First-principles data

At the r2SCAN level, orthorhombic SrAu<sub>4</sub>Al in Cmcm shows an occupation n_5d per Au atom of 9.7, a band center ε_5d − E<sub>F</sub> of occupied Au states of -4.60 eV, an occupation n_3p per Al atom of 2.5 and a band center ε_3p − E<sub>F</sub> of occupied Al states of -3.78 eV.